Computed values

Crystal  Symmetry  Theory  Result
orthorhombic AsCaSbSrZn  Cmc2_1  HSE06  theoretical smallest direct gap 1.34 eV; theoretical SOC-corrected band gap 0.83 eV; theoretical minimum vertical band gap in the presence of SOC 1.18 eV
tetragonal ordered Mg0.25Cd0.25Zn0.5Se  I-42m  GW (G0W0@r2SCAN)  theoretical smallest direct gap 2.82 eV; quasiparticle weight at the valence band maximum 0.78; QP weight at the CBM 0.81; theoretical SOC-corrected band gap 2.70 eV; theoretical minimum vertical band gap in the presence of SOC 2.70 eV